r2SCAN+U run on RbLi2CeI6 (space group R3) finished: net magnetic moment = 0.10 μB per atom